compound & space group & method & gap slope with pressure [meV/GPa] & calculated gap slope with log volume [eV] & calculated least direct gap slope with log volume [eV] & log moment slope with log volume & hydrostatic bulk modulus [GPa] \\
\hline
CrZnAgF₆ & P3̄1c & r²SCAN+U & -49.5 & 2.45 & 2.45 & 0.02 & 49.5 \\